Calculated properties

Ga2Al3P3As2 (No. 160), (0001) biaxial strain, ε = +0.5% | PBEsol | energy relative to the unstrained cell 0.584 meV/atom | mean in-plane stress, positive in tension 0.873 GPa
ZnPbP2 (No. 122), (001) biaxial strain, ε = +2% | r²SCAN | volume 24 Å³ per atom
CdZnTe2 (No. 115) | HSE06 | theoretical band gap 1.7 eV
V3PtN (No. 221) | PBEsol | lowest optical phonon at the zone centre (negative if imaginary) 150.6 cm⁻¹